DFT results

Ti2Os2Ir2ZnSi [R-3m] by DFT-r2SCAN -> E_form -0.74 eV atom⁻¹
chalcopyrite CuBSe2, wavelength: 412, thickness: 2000, diameter: 80, bias: 5, gap: HSE06, bands: semilocal by HSE06, with r²SCAN's spin-orbit correction -> calculated bandgap of the photodiode absorber 2.36 eV
Ir2SnSb [Pmc21] by DFT-r2SCAN -> total magnetic moment per atom 0.00 μB/atom
Ni2Ir2Pt [I4/mmm], wavelength: 633, thickness: 10 by DFT-PBEsol -> smallest principal plasma frequency ħω_p 5.04 eV, ωp,mid/ωp,max (principal values) 1, 633 nm reflectivity 78 %, plasmonic figure of merit −ε′/ε″ at 633 nm 0.99, CIELAB lightness 90, CIE a* 0.00
Ca2(O2)F2 [#164] by r²SCAN+rVV10 -> E_form -3.16 eV atom⁻¹
wurtzite aluminum nitride [#186] by a fit to the RPA's screening (on r²SCAN's bands) -> inverse screening length μ 1.39 Å⁻¹
LiSrP [#194] by r²SCAN+rVV10 -> frequency of the lowest-lying optic mode at the zone centre 95 cm^-1, ω_max(Γ) with LO–TO splitting 452 cm^-1, mean wavenumber of the polar vibrational modes 149 cm^-1
RuVO4 [#113] by r²SCANh -> E_form -1.93 eV atom⁻¹